First-principles data

Q: What does LDA give for Al-doped rocksalt ZnO with Al on 4.17% of cation sites and charge-compensating cation vacancies on 2.08% (fully relaxed, single Zn$_{45}$Al$_2$O$_{48}$ SQS) (remark: the same calculation in r2SCAN+rVV10 missed its lab check)?
A: The relative energy (wurtzite phase = 0) is 178.3 meV per formula unit.